| Crystal | System | Functional | Remark | Maximum Gibbs energy rise from the reactants or any minimum to a later transition state at 25 °C [kJ mol⁻¹] | Common logarithm of the transition-state theory (TST) rate per bond per second with 1 molar pre-associated etchant at 25 °C |
|---|---|---|---|---|---|
| the aqueous cleavage of the Si-O bond of Si(CH3)3-OSiH3 (a cluster model of a low-k organosilicate) by H3PO4 with H3O⁺ | 3 further explicit waters, etchant at 1 mol/L, its parts already together, direct path with no adduct | r2SCAN-D4/SMD//B3LYP-D4 | this method missed its lab check | 91.1 | -3.2 |